According to rev-vdW-DF2, RuCp2 adsorbed on Ru(10-15) precovered with 1.8 (Cp) per nm² (1.69 nm² cell) has a shortest bond from adsorbate Ru to surface Ru of 2.66 angstrom, a nearest-neighbour C_ads–Ru_surf distance of 2.14 angstrom, a nearest-neighbour H_ads–Ru_surf distance of 1.89 angstrom, a maximum Ru–C bond distance in the adsorbate of 2.27 angstrom, a longest intra-adsorbate C-C bond length of 1.48 angstrom and an internal C-H bond length of the adsorbate of 1.17 angstrom.